Calculated properties

According to RPBE on rescaled r²SCAN geometries, cleavage through a sheet of In on Cu sites in the (111) plane of Cu [Fm-3m] (9.04 In per nm² or 1 per 2 primitive cells of the plane, neutral cell, cut between atomic planes 2.06 Å apart) (remark: not checked against measurements) has a relaxed work of separation W_sep (both surfaces combined) of 0.885 J m-2.